compound; symmetry; case; theory; remark; C_Q(⁴⁵Sc) [MHz]
monoclinic ZrO2; P21/c; Cl on O's site next to Sc on Zr's site, charge +1, spin 1/2, on the O site with 3 Zr at a mean 2.09 Å, about C1 symmetry, nucleus: Sc with 6 O at 2.01 to 2.30 Å and 1 Cl at 2.41 Å, part of the defect, 2.3 Å from the atom with the most spin; r2SCAN on HSE06 geometries; "not checked against measurements; this charge is never the stable one; the sign means little, as η is near 1"; 18.3